| formula | space group | functional | density of states within about 0.2 eV of the Fermi energy [states/eV per atom] |
|---|---|---|---|
| W5Mo4 | C2/m | PBEsol | 0.511 |